crystal, space group, system, experimental value, theory, remark, result
MnSb2F12, -, "sheet, -0.75% uniaxial strain in its plane, at right angles to a shortest lattice vector", -, PBEsol, -, valence band maximum below the vacuum level 7.9 eV
Al4PbSi (aluminum lead silicide), R3m, -, -, vdW-DF-cx, -, formation energy from the elements 0.3 eV per atom
2H-Si0.5Ge0.5, -, uniaxial [1-100] strain of -0.75%, -, PET-MAD-S 1.6 (machine-learned potential), -, lowest q = 0 optical phonon frequency ν_opt (minus sign if imaginary) 81.96 cm^-1
ordered GeS0.25Se0.75, P-1, -, -, rev-vdW-DF2, -, electron effective mass 0.24 mₑ
ordered Sn0.5Si0.5O2, P2, "biaxial ε∥ = +1.6%, (010) plane", -, MACE-MPA-0 (machine-learned potential), -, volume per atom 15 Å³/atom
Ga2ScBN4, Cm, -, -, MACE-MPA-0 (machine-learned potential), -, volume per atom 11 Å³/atom
CdGa2SnSb4 (cadmium gallium tin antimonide), Cm, -, -, PET-OMAD-S (machine-learned potential), -, VRH shear modulus G 20.66 GPa; E_Hill 53.29 GPa; Poisson's ratio νH in the Hill approximation 0.289; polycrystalline P-wave velocity 3.501 km/s; aggregate shear-wave velocity VS 1.906 km/s; θD from the mean sound velocity 200.8 K
SnSb2Te4, -, "free-standing 2D crystal, biaxially strained in plane by +1.5%", -, GLLB-SC, -, electron effective mass 0.11 mₑ
BaCaTi2O6 (barium calcium titanium oxide), Fm-3m, -, -, r2SCAN, -, electron effective mass 0.61 mₑ
PtMoSe4, P2/m, -, -, r2SCAN+rVV10, doubtful: it includes the strain energy of another functional's geometry, formation energy from the elements -0.3 eV per atom
ScGaN2, R-3m, -, -, r2SCAN, doubtful: it includes the strain energy of another functional's geometry, formation energy from the elements -1.2 eV per atom
Zr-Zn compound ZrZn2, Fd-3m, same cell size and shape as TaZn2, -, PBE, without LO-TO splitting, highest-frequency Γ mode without LO–TO splitting 325 cm^-1
Ti-Nb-Mo compound TiNbMo2, Imm2, -, -, RPBE, -, electronic density of states near the Fermi level (within about 0.2 eV) 0.912 states/eV per atom; average electron speed at the Fermi level 4.105 10⁵ m/s
Zr4Mo2ON, P-3m1, -, -, PBEsol, -, electronic density of states near the Fermi level (within about 0.2 eV) 0.874 states/eV per atom
ordered NiGe0.375Si0.625, Cm, -, -, PBEsol, -, formation energy from the elements -0.5 eV per atom
Cd4Si3GeN8, P1, on the lattice of Zn4Si3GeN8, -, PBEsol, -, calculated minimum vertical band gap 2.573 eV
Zn3SeTe2, P3m1, -, -, PET-OMAD-S (machine-learned potential), without LO-TO splitting, highest-frequency Γ mode without LO–TO splitting 215 cm^-1
MoWSSe3, P3m1, uniaxial [0001] strain of -1.5%, -, GLLB-SC, -, electron effective mass 0.71 mₑ
B3 aluminum monophosphide, -, same cell size and shape as GaP, "unstrained AlP (F-43m): smallest direct gap = 3.6 eV (298 K, at zone centre)", GW (G0W0@LDA), -, calculated minimum vertical band gap 4.159 eV
ordered CdS0.75Se0.25, C2/m, -, -, r2SCAN, -, shortest center-to-vertex distance in the Se coordination polyhedron 2.802 Å; longest Se bond length in the first coordination shell 2.814 Å
Zn2As2O7, C2/m, -1% biaxial strain in the (010) plane, -, PBEsol, -, electron effective mass 0.28 mₑ
Mn-Fe-Co-Ni compound MnFe2CoNi8, C2/m, -, -, RPBE, -, electronic density of states near the Fermi level (within about 0.4 eV) 0.821 states/eV per atom; spin polarization ratio near the Fermi energy -43.35 %; maximum local spin moment 3.151 μ_B
Ta2VN3 (tantalum vanadium nitride), P-6, -, -, optB88-vdW, -, electronic density of states near the Fermi level (within about 0.2 eV) 0.185 states/eV per atom
K3HI2, P4/mmm, -, -, PBE+D3(BJ), without LO-TO splitting, highest-frequency Γ mode without LO–TO splitting 651 cm^-1
NbTaV2Si4 (niobium tantalum vanadium silicide), Pmm2, -, -, PBEsol, -, formation energy from the elements -0.4 eV per atom
strontium hafnium oxide, P4/mbm, uniaxial [110] strain of +0.75%, -, CHGNet 0.3.0+D3(BJ) (machine-learned potential), -, "energy relative to the unstrained structure 0.590 meV per atom; uniaxial stress (+ tensile, − compressive) 1.792 GPa"
MnFe3Ni3Co, Pmm2, at 6 GPa, -, MEAM (force field), -, volume per atom 11 Å³/atom
Nb-Bi compound NbBi, I41md, "biaxial ε∥ = +0.8%, (001) plane", -, LDA, -, lowest q = 0 optical phonon frequency ν_opt (minus sign if imaginary) 86.16 cm^-1
fluorite-type titanium(II) hydride, -, -, -, PBE, -, lowest q = 0 optical phonon frequency ν_opt (minus sign if imaginary) 1106 cm^-1
CrNbS4 (chromium niobium sulfide), Cmmm, -, -, PBEsol, -, longest Cr bond length in the first coordination shell 2.349 Å
CuAlO2, P4/mmm, -, -, r2SCAN+D3(BJ), doubtful: it includes the strain energy of another functional's geometry, formation energy from the elements -1.5 eV per atom
FePdAs2Se2, P21, +3% [100]/[010] shear strain, -, PBEsol, -, ⟨dNN⟩ 2.351 Å; shortest center-to-vertex distance in the Se coordination polyhedron 2.321 Å; longest Se bond length in the first coordination shell 2.585 Å